First-principles data

* SrAu2P4(0 1 3) surface (No. 70), P termination above P and SrAu2: r2SCAN meta-GGA workfunction 4.53 eV
* ScAgAu3(1 1 -2) surface (No. 8), ScAgAu3 termination above ScAgAu3: r2SCAN meta-GGA workfunction 4.48 eV
* YAl2Si2(10-11) surface (No. 164), Al termination above Si: r2SCAN meta-GGA workfunction 3.48 eV
* cadmium sulfide (CdS) (No. 186), (10-10) surface, CdS termination above CdS: r2SCAN+rVV10 workfunction 4.75 eV [experiment: CdS (wurtzite, P63mc): work function = 4.4 eV (n-type)]
* YMg5Rh6(0 0 1) surface (No. 65), a half-occupied layer of YMg2 termination above 3 Rh: r2SCAN meta-GGA workfunction 3.07 eV
* Nb5Ga3(1 1 0) surface (No. 140), 2 Nb termination above Ga: r2SCAN meta-GGA workfunction 3.90 eV
* cubic strontium germanate(1 0 0) surface, GeO2 termination above SrO: r2SCAN meta-GGA workfunction 6.05 eV
* L12 TaIr3(1 1 0) surface, 2 Ir termination above TaIr: r2SCAN meta-GGA workfunction 4.49 eV
* ScGa (Cmcm), (010) surface, ending in Sc over Ga: r2SCAN meta-GGA workfunction 3.27 eV
* Y4HfN5(1 0 1) surface (No. 79), a half-occupied layer of N termination above Y, N, Y and N: r2SCAN meta-GGA workfunction 2.70 eV
* CaPtSi3 (I4mm), (001) surface, ending in Pt over 2 Si: r2SCAN meta-GGA workfunction 4.73 eV
* Zr2Ta3Ir(10-11) surface (No. 194), a half-occupied layer of Ir termination above Ta: r2SCAN meta-GGA workfunction 3.59 eV